Simulation summary

cubic Mo (space group Im3̄m, no. 229), decohesion at a (100) layer of titanium atoms substituting for molybdenum, 2.52 Ti per nm² or 1 per 4 primitive cells of the plane, neutral cell, cut between atomic planes 1.58 Å apart by PBEsol on rescaled r²SCAN geometries (remark: the same calculation in r2SCAN missed its lab check; may be of another magnetic state) -> change in relaxed cleavage energy per titanium atom (energy of segregation from the crystal to the cleaved surface, negative means embrittlement) -0.13 eV, relative change in relaxed cleavage energy compared with the pristine crystal -0.7 %